Computed values

AM05 gives a P(O) center in pyrite-type PbO2 (1 of 16 replaced) a calculated HOMO-LUMO energy gap ΔE_HL of 0.000 eV. vdW-DF-C09 gives the (100) TaIrZn2 surface [I-4m2] (6.3-Å-thick slab) (remark: doubtful: it includes the strain energy of another functional's geometry) a surface energy of 2.7 J m-2. r2SCAN gives a Ge(Ga) center in VFeCoGa [F-43m] (with 12.5% germanium) (remark: doubtful) a density of states N(E) averaged over approximately E_F ± 0.4 eV of 0.560 states/eV per atom, a spin polarization near E_F of 2.78 %, a net μ_spin per cell of 8.667 μ_B and a highest spin magnetic moment among all atomic sites of 1.545 μ_B. r2SCAN+rVV10 gives the (10-10) surface of LuPdAl [P-62m] (12.4 Å film) a surface energy of 1.9 J m-2. PBEsol+DMFT predicts that the (110) surface of Ni2AuCu [P4mm] (5.7 Å film) has a largest paramagnetic-state d-shell local moment at long times of 0.695 μ_B, a maximum equal-time d-shell moment of 1.034 μ_B and a quasiparticle mass enhancement of 3.994. PBEsol gives the (100) V7Pt surface [I4/mmm] (10.5-Å-thick slab) a surface energy of 2.9 J m-2. HISS gives Zn substituting for Bi in Bi2CuO4 [P4/ncc] (1 in 8) (remark: not the ground state; doubtful) a calculated largest gap near E_F of 2.097 eV. Measurements on undoped Bi2CuO4 (P4/ncc) find an optical gap of 1.76 eV (UV-vis absorption edge). PBEsol gives Pb2SnSeTe2 [P3m1] a bulk modulus B of 48 GPa. HSEsol gives YAu4Sn [P4/mmm] a calculated bandgap energy of 0.0 eV. r2SCAN predicts that the (010) CoCu2Al4 surface [Cm] (4.1-Å-thick slab) (remark: doubtful) has a vacuum work function of 4.3 eV. r2SCAN predicts that a Nb(Si) center in Si2CN4 [Pc] (1 of 8 replaced) has a net μ_spin per cell of 1 μ_B. r2SCAN gives the (110) CaMgLa2 surface [P4/mmm] (5.7-Å-thick slab) a vacuum work function of 3.1 eV. r2SCAN gives MnCo5Ni4 [Pmmm] a density of states N(E) averaged over approximately E_F ± 0.4 eV of 0.851 states/eV per atom, a spin polarization near E_F of -65.99 % and a highest spin magnetic moment among all atomic sites of 3.546 μ_B. PET-OMAD-S+D3(BJ) (machine-learned potential) gives In5NP3As [Cm] a lowest ω_opt(Γ) (< 0 if imaginary) of 41.45 cm⁻¹. r2SCAN gives Ca2Cu4GeAs3 [P-4m2] a length of lattice vector a of 4.100 Å, a c of 10.36 Å, a mass per unit volume of 6.023 g/cc, an average nearest-neighbour interatomic distance of 2.562 Å and an average distance from Ge to its 4 nearest neighbors of 2.488 Å. PBEsol gives a neutral Cd(Sn) center in ilmenite CdSnO3 (40-site supercell, all Δμ = 0 relative to the elemental phases) an E_f of 5.1 eV.